{"formula": "abstraction reaction WCl6 + H → WCl5 + HCl in the gas phase", "xc": "ωB97X-D3(BJ)", "S(products) − S(reactants) at 298 K and 1 bar [J/(mol K)]": 63.6, "ZPE correction to ΔH_rxn [kJ mol⁻¹]": 13.7}
{"formula": "gas-phase abstraction TaH3Cp2 + OH → TaH2Cp2 + H2O", "xc": "ωB97X-D3(BJ)", "S(products) − S(reactants) at 298 K and 1 bar [J/(mol K)]": 12.9, "ZPE correction to ΔH_rxn [kJ mol⁻¹]": 7.6}
{"formula": "gas-phase CH4 activation by RhCl(CO)2 through oxidative addition to yield RhH(CH3)Cl(CO)2", "xc": "ωB97X-D3(BJ)", "S(products) − S(reactants) at 298 K and 1 bar [J/(mol K)]": -132.0, "ZPE correction to ΔH_rxn [kJ mol⁻¹]": 0.2}
{"formula": "reaction of ScCl3 with N2H4 to form Sc(NH2NH)Cl2 and HCl in the gas phase", "xc": "ωB97X-D3(BJ)", "S(products) − S(reactants) at 298 K and 1 bar [J/(mol K)]": -9.0, "ZPE correction to ΔH_rxn [kJ mol⁻¹]": -13.0}
{"formula": "gas-phase reaction HfCpCl3 + C6H5OH → Hf(OC6H5)CpCl2 + HCl", "case": "second reactant: a molecular model of a phenolic hydroxyl; surface modeled: an oxidised carbon mask, or a resist", "xc": "ωB97X-D3(BJ)", "S(products) − S(reactants) at 298 K and 1 bar [J/(mol K)]": -40.4, "ZPE correction to ΔH_rxn [kJ mol⁻¹]": -12.3}
{"formula": "the gas-phase silylation BCl3 + Si2Cl6 → BCl2SiCl3 + SiCl4", "xc": "ωB97X-D3(BJ)", "S(products) − S(reactants) at 298 K and 1 bar [J/(mol K)]": 10.3, "ZPE correction to ΔH_rxn [kJ mol⁻¹]": 0.3}
{"formula": "the gas-phase abstraction MoH2Cp2 + OH → MoHCp2 + H2O", "xc": "ωB97X-D3(BJ)", "S(products) − S(reactants) at 298 K and 1 bar [J/(mol K)]": 15.6, "ZPE correction to ΔH_rxn [kJ mol⁻¹]": 8.0}
{"formula": "gas-phase reaction HN(CH3)2 + cyclo[OSiH2OSiH2OSiH2OSiH2] → CH3N(CH3)SiH2OSiH2OSiH2OSiH2OH", "case": "second reactant: a molecular model of a siloxane ring of four Si; surface modeled: silica", "xc": "ωB97X-D3(BJ)", "S(products) − S(reactants) at 298 K and 1 bar [J/(mol K)]": -154.0, "ZPE correction to ΔH_rxn [kJ mol⁻¹]": 1.6}
{"formula": "gas-phase addition reaction of WOCl4 with H2O giving W(OH)2Cl4", "xc": "ωB97X-D3(BJ)", "S(products) − S(reactants) at 298 K and 1 bar [J/(mol K)]": -144.3, "ZPE correction to ΔH_rxn [kJ mol⁻¹]": 6.8}
{"formula": "gas-phase abstraction Ir(MeCp)(cod) + H → Ir(cyclo[CH2CH2CHCHCH2CHCHCH])(MeCp) + H2", "case": "cod: 1,5-cyclooctadiene", "xc": "ωB97X-D3(BJ)", "S(products) − S(reactants) at 298 K and 1 bar [J/(mol K)]": 27.8, "ZPE correction to ΔH_rxn [kJ mol⁻¹]": -12.0}
{"formula": "the gas-phase insertion HfCl4 + SiF2 → Hf(SiClF2)Cl3", "xc": "ωB97X-D3(BJ)", "remark": "the bond is only partly broken in the product", "S(products) − S(reactants) at 298 K and 1 bar [J/(mol K)]": -151.3, "ZPE correction to ΔH_rxn [kJ mol⁻¹]": 6.2}
{"formula": "bimolecular gas-phase exchange Ga(CH3)3 + SiH(CH3)3 → GaH(CH3)2 + Si(CH3)4", "xc": "ωB97X-D3(BJ)", "S(products) − S(reactants) at 298 K and 1 bar [J/(mol K)]": -15.6, "ZPE correction to ΔH_rxn [kJ mol⁻¹]": -1.1}
{"formula": "gas-phase silylation reaction WO2Cl2 + SiH4 → WO2(SiH3)Cl + HCl", "xc": "ωB97X-D3(BJ)", "S(products) − S(reactants) at 298 K and 1 bar [J/(mol K)]": 18.3, "ZPE correction to ΔH_rxn [kJ mol⁻¹]": -3.3}
{"formula": "insertion channel of the gas-phase SiCl2 + WF6 reaction leading to W(SiCl2F)F5", "xc": "ωB97X-D3(BJ)", "S(products) − S(reactants) at 298 K and 1 bar [J/(mol K)]": -152.1, "ZPE correction to ΔH_rxn [kJ mol⁻¹]": 6.7}
{"formula": "the gas-phase reaction WF6 + SiF(OH)(OSiH3)2 → W(OSiF(OSiH3)2)F5 + HF", "case": "second reactant: a molecular model of a silanol beside a fluoride; surface modeled: silica", "xc": "ωB97X-D3(BJ)", "S(products) − S(reactants) at 298 K and 1 bar [J/(mol K)]": -38.6, "ZPE correction to ΔH_rxn [kJ mol⁻¹]": -3.7}
{"formula": "the gas-phase reaction Al(CH3)3 + SiH3OH → Al(OSiH3)(CH3)2 + CH4", "case": "second reactant: a molecular model of a lone silanol, in its smallest model; surface modeled: silica", "xc": "ωB97X-D3(BJ)", "S(products) − S(reactants) at 298 K and 1 bar [J/(mol K)]": -8.6, "ZPE correction to ΔH_rxn [kJ mol⁻¹]": 3.5}
{"formula": "insertion channel of the gas-phase SiCl2 + SiCl4 reaction leading to Si2Cl6", "xc": "ωB97X-D3(BJ)", "S(products) − S(reactants) at 298 K and 1 bar [J/(mol K)]": -168.0, "ZPE correction to ΔH_rxn [kJ mol⁻¹]": 5.7}
{"formula": "the gas-phase ligand exchange Ru(EtCp)(dmpd) + AlH3 → RuH(dmpd) + AlH2(EtCp)", "case": "dmpd: 2,4-dimethylpentadienyl", "xc": "ωB97X-D3(BJ)", "S(products) − S(reactants) at 298 K and 1 bar [J/(mol K)]": 58.2, "ZPE correction to ΔH_rxn [kJ mol⁻¹]": 0.6}
{"formula": "the gas-phase reaction HfCl4 + Si(O)(OSiH3)2 → Hf(OSiCl(OSiH3)2)Cl3", "case": "second reactant: a molecular model of a silanone, which is an Si=O; surface modeled: silica", "xc": "ωB97X-D3(BJ)", "S(products) − S(reactants) at 298 K and 1 bar [J/(mol K)]": -172.2, "ZPE correction to ΔH_rxn [kJ mol⁻¹]": 6.7}
{"formula": "gas-phase reaction Hf(CH3)2Cp2 + SiCl(OSiH3)3 → Hf(CH3)Cp2Cl + Si(CH3)(OSiH3)3", "case": "second reactant: a molecular model of a chloride; surface modeled: silica", "xc": "ωB97X-D3(BJ)", "S(products) − S(reactants) at 298 K and 1 bar [J/(mol K)]": -24.3, "ZPE correction to ΔH_rxn [kJ mol⁻¹]": 6.7}
{"formula": "abstraction reaction MoCl4 + H → MoCl3 + HCl in the gas phase", "xc": "ωB97X-D3(BJ)", "S(products) − S(reactants) at 298 K and 1 bar [J/(mol K)]": 45.2, "ZPE correction to ΔH_rxn [kJ mol⁻¹]": 13.9}
{"formula": "the gas-phase reaction MoOF4 + Si(OH)(CH3)(OSiH3)2 → Mo(OSi(CH3)(OSiH3)2)(OH)F4", "case": "second reactant: a molecular model of a silanol beside a methyl; surface modeled: a low-k organosilicate", "xc": "ωB97X-D3(BJ)", "S(products) − S(reactants) at 298 K and 1 bar [J/(mol K)]": -193.2, "ZPE correction to ΔH_rxn [kJ mol⁻¹]": 5.9}
{"formula": "bimolecular gas-phase exchange WCl6 + BH3 → WHCl5 + BH2Cl", "xc": "ωB97X-D3(BJ)", "S(products) − S(reactants) at 298 K and 1 bar [J/(mol K)]": 46.9, "ZPE correction to ΔH_rxn [kJ mol⁻¹]": 6.6}
{"formula": "the gas-phase ligand exchange MoOCl3 + AlI3 → MoOCl2I + AlClI2", "xc": "ωB97X-D3(BJ)", "S(products) − S(reactants) at 298 K and 1 bar [J/(mol K)]": 7.2, "ZPE correction to ΔH_rxn [kJ mol⁻¹]": 0.4}
{"formula": "the gas-phase ligand exchange Ga(CH3)3 + SiH2Cl2 → GaH(CH3)2 + SiHCl2CH3", "xc": "ωB97X-D3(BJ)", "S(products) − S(reactants) at 298 K and 1 bar [J/(mol K)]": 3.0, "ZPE correction to ΔH_rxn [kJ mol⁻¹]": -0.5}
{"formula": "bimolecular gas-phase exchange Al(CH3)3 + AlH3 → AlH(CH3)2 + AlH2(CH3)", "xc": "ωB97X-D3(BJ)", "S(products) − S(reactants) at 298 K and 1 bar [J/(mol K)]": 27.1, "ZPE correction to ΔH_rxn [kJ mol⁻¹]": 1.7}
{"formula": "the gas-phase oxidative addition RhCl(CO) + H2O → RhH(OH)Cl(CO)", "xc": "ωB97X-D3(BJ)", "S(products) − S(reactants) at 298 K and 1 bar [J/(mol K)]": -135.6, "ZPE correction to ΔH_rxn [kJ mol⁻¹]": 3.1}
{"formula": "gas-phase H2 activation by RhCl3 through oxidative addition to yield RhH2Cl3", "xc": "ωB97X-D3(BJ)", "remark": "a ground state's spin is unsure; a species has a lower, rearranged form; the bond is only partly broken in the product", "S(products) − S(reactants) at 298 K and 1 bar [J/(mol K)]": -107.2, "ZPE correction to ΔH_rxn [kJ mol⁻¹]": 13.5}
{"formula": "gas-phase ligand exchange Ru(C2H5)Cp(CO)2 + AlH3 → RuHCp(CO)2 + AlH2(C2H5)", "xc": "ωB97X-D3(BJ)", "S(products) − S(reactants) at 298 K and 1 bar [J/(mol K)]": 34.9, "ZPE correction to ΔH_rxn [kJ mol⁻¹]": 2.3}
{"formula": "gas-phase silylation reaction TaF5 + SiH2Cl2 → Ta(SiHCl2)F4 + HF", "xc": "ωB97X-D3(BJ)", "S(products) − S(reactants) at 298 K and 1 bar [J/(mol K)]": 2.2, "ZPE correction to ΔH_rxn [kJ mol⁻¹]": -1.9}
{"formula": "gas-phase reaction Al(CH3)3 + Si(OCH3)(OSiH3)3 → Al(OSi(OSiH3)3)(CH3)2 + C2H6", "case": "second reactant: a molecular model of a methoxy group; surface modeled: silica", "xc": "ωB97X-D3(BJ)", "remark": "the new group bends back onto the metal, which a surface may not allow", "S(products) − S(reactants) at 298 K and 1 bar [J/(mol K)]": -63.8, "ZPE correction to ΔH_rxn [kJ mol⁻¹]": 10.4}
{"formula": "formation of Ti(N(CH3)2)Cl3 and SiH3Cl from TiCl4 and SiH3N(CH3)2 by gas-phase ligand exchange", "xc": "ωB97X-D3(BJ)", "S(products) − S(reactants) at 298 K and 1 bar [J/(mol K)]": 5.4, "ZPE correction to ΔH_rxn [kJ mol⁻¹]": -1.0}